Simulation summary

Calculations on titania in P4<sub>2</sub>/nmc, no. 137 (on the lattice of ZrO2) with GW (G0W0@PBE) yield a calculated energy gap of 2.78 eV. Measurements on unstrained TiO2 (phase not stated) find a band gap of 3.0 eV (298 K).